* amorphous In-Ga-Zn oxide (In:Ga:Zn = 2:3:1), O atom (bonded to 3 Ga at 1.89 to 1.92 Å), defect-free, quenched sample 1: LAK on r2SCAN geometries (remark: such values missed their lab check; a learned potential made the glass) quadrupole coupling C_Q of ¹⁷O 5.57 MHz
* a-InGaZnO4 obtained at a quenching rate of 3 K ps⁻¹, O atom (bonded to 1 In, 1 Ga and 2 Zn at 1.85 to 2.14 Å), quenched sample no. 3, free of defects: DFT-r2SCAN (remark: such values missed their lab check; a learned potential made the glass; the sign means little, as η is near 1) quadrupole coupling C_Q of ¹⁷O 2.27 MHz, field-gradient asymmetry η 0.91
* non-crystalline In–Ga–Zn oxide with [In]:[Ga]:[Zn] = 3:2:1, O atom (bonded to 3 In and 1 Ga; 3.84 Å from the defect) at interstitial H (charge -1; as H on metal; nearest metals Ga at 1.6 Å, In at 2.5 Å, In at 2.7 Å, Ga at 3.2 Å and Ga at 3.3 Å): DFT-r2SCAN (remark: such values missed their lab check; a learned potential made the glass; usually not the lowest form at this charge; includes a lasting rearrangement of the glass) quadrupole coupling C_Q of ¹⁷O -2.34 MHz, field-gradient asymmetry η 0.59
* amorphous Ga2O3, O atom (bonded to 3 Ga; 3.22 Å from the defect) at interstitial H (charge -1; as H on metal; nearest metals Ga at 1.6 Å, Ga at 2.4 Å, Ga at 2.6 Å, Ga at 2.9 Å and Ga at 2.9 Å): LAK on r2SCAN geometries (remark: such values missed their lab check; a learned potential made the glass; the structure isn't a minimum in HSE06; usually not the lowest form at this charge) quadrupole coupling C_Q of ¹⁷O 4.56 MHz
* non-crystalline In–Ga–Zn oxide with [In]:[Ga]:[Zn] = 1:1:2, O atom (bonded to 2 Ga and 1 Zn; to 1 In, 2 Ga and 1 Zn without the defect; 3.96 Å from the defect) at interstitial H (charge -1; as a hydroxyl; nearest metals Zn at 2.3 Å, Zn at 2.4 Å, In at 2.5 Å, Zn at 2.8 Å and Zn at 3.1 Å): LAK on r2SCAN geometries (remark: such values missed their lab check; a learned potential made the glass; metals trap two of the electrons, and in HSE06 such forms are almost never as stable as charge +1) quadrupole coupling C_Q of ¹⁷O 4.53 MHz
* amorphous indium-gallium oxide (1:1 In:Ga), O atom (neighbours Ga at 1.85 Å (which has 4 O), In at 2.04 Å (4 O), In at 2.14 Å (6 O); H at 2.26 Å; 2.26 Å from the defect) at interstitial H (charge -1; as H on metal; nearest metals Ga at 1.5 Å, In at 1.9 Å, In at 3.1 Å, Ga at 3.2 Å and Ga at 3.2 Å): LAK on r2SCAN geometries (remark: such values missed their lab check; a learned potential made the glass; usually not the lowest form at this charge) quadrupole coupling C_Q of ¹⁷O 3.30 MHz, field-gradient asymmetry η 0.80
* amorphous Ga-Zn oxide (Ga:Zn = 1:2), O atom (bonded to 2 Ga and 1 Zn at 1.84 to 1.96 Å), defect-free, quenched sample 1: HSE06 on r2SCAN geometries (remark: such values missed their lab check; a learned potential made the glass) quadrupole coupling C_Q of ¹⁷O 4.98 MHz
* amorphous gallium-zinc oxide (2:1 Ga:Zn), O atom (neighbours Ga at 1.78 Å (which has 4 O), Zn at 1.91 Å (4 O), Zn at 1.93 Å (4 O); 2.27 Å from the defect) at an O vacancy holding one H (charge +1; as H on metal; the missing O was bonded to 2 Ga and 1 Zn; nearest metals Ga at 1.8 Å, Zn at 2.0 Å, Ga at 2.5 Å, Zn at 3.1 Å and Ga at 3.3 Å): HSE06 on r2SCAN geometries (remark: such values missed their lab check; a learned potential made the glass) quadrupole coupling C_Q of ¹⁷O 5.14 MHz, field-gradient asymmetry η 0.53
* non-crystalline In–Ga–Zn oxide with [In]:[Ga]:[Zn] = 1:3:2, O atom (neighbours Ga at 1.92 Å (which has 4 O), Ga at 1.94 Å (4 O), Zn at 2.00 Å (4 O), In at 2.27 Å (5 O); 2.62 Å from the defect) at an O vacancy holding one H (charge +1; as H on metal; the missing O was bonded to 2 In, 1 Ga and 1 Zn; nearest metals Ga at 1.7 Å, In at 2.1 Å, In at 2.6 Å, Zn at 2.6 Å and Ga at 3.7 Å): HSE06 on r2SCAN geometries (remark: such values missed their lab check; a learned potential made the glass) quadrupole coupling C_Q of ¹⁷O -1.64 MHz, field-gradient asymmetry η 0.59
* amorphous In-Ga-Zn oxide (In:Ga:Zn = 2:1:1), O atom (bonded to 3 In and 1 Zn at 2.00 to 2.31 Å), defect-free, quenched sample 2: HSE06 on r2SCAN geometries (remark: such values missed their lab check; a learned potential made the glass) quadrupole coupling C_Q of ¹⁷O -1.86 MHz
* amorphous gallium-zinc oxide (1:5 Ga:Zn), O atom (bonded to 4 Zn; 3.04 Å from the defect) at interstitial H (charge +1; as a hydroxyl; nearest metals Zn at 2.3 Å, Zn at 2.4 Å, Zn at 2.5 Å, Zn at 2.7 Å and Zn at 2.7 Å): DFT-r2SCAN (remark: such values missed their lab check; a learned potential made the glass; includes a lasting rearrangement of the glass; the sign means little, as η is near 1) quadrupole coupling C_Q of ¹⁷O -2.25 MHz, field-gradient asymmetry η 0.96
* amorphous indium-zinc oxide (1:3 In:Zn), O atom (bonded to 1 In and 3 Zn; 3.07 Å from the defect) at interstitial H (charge -1; as H on metal; nearest metals Zn at 1.6 Å, Zn at 1.8 Å, Zn at 1.8 Å, Zn at 2.5 Å and Zn at 3.3 Å): LAK on r2SCAN geometries (remark: such values missed their lab check; a learned potential made the glass; usually not the lowest form at this charge) quadrupole coupling C_Q of ¹⁷O 2.48 MHz
* amorphous In2O3, O atom (bonded to 4 In; to 3 In without the defect; 2.66 Å from the defect) at an O vacancy holding one H (charge +1; as H on metal; the missing O was bonded to 3 In; nearest metals In at 1.6 Å, In at 2.2 Å, In at 2.4 Å, In at 3.1 Å and In at 3.8 Å): HSE06 on r2SCAN geometries (remark: such values missed their lab check; a learned potential made the glass; includes a lasting rearrangement of the glass) quadrupole coupling C_Q of ¹⁷O 4.43 MHz
* amorphous In-Zn oxide (In:Zn = 1:1), O atom (neighbours In at 1.97 Å (which has 5 O), In at 2.08 Å (6 O), In at 2.12 Å (6 O); 3.8 Å from the defect) at an O vacancy (charge +2; the missing O was bonded to 3 In and 1 Zn; nearest metals In at 2.1 Å, Zn at 2.5 Å, In at 2.6 Å, In at 2.6 Å and In at 3.5 Å): LAK on r2SCAN geometries (remark: such values missed their lab check; a learned potential made the glass; includes a lasting rearrangement of the glass) quadrupole coupling C_Q of ¹⁷O 6.02 MHz, field-gradient asymmetry η 0.41
* amorphous In-Ga oxide (In:Ga = 1:2), O atom (bonded to 3 In and 1 Ga at 1.94 to 2.36 Å), defect-free, quenched sample 1: DFT-r2SCAN (remark: such values missed their lab check; a learned potential made the glass; the sign means little, as η is near 1) quadrupole coupling C_Q of ¹⁷O -2.81 MHz, field-gradient asymmetry η 0.98
* amorphous In-Ga-Zn oxide (In:Ga:Zn = 1:3:6), O atom (bonded to 2 Ga and 2 Zn at 1.88 to 2.10 Å), defect-free, quenched sample 2: DFT-r2SCAN (remark: such values missed their lab check; a learned potential made the glass) quadrupole coupling C_Q of ¹⁷O 2.87 MHz, field-gradient asymmetry η 0.69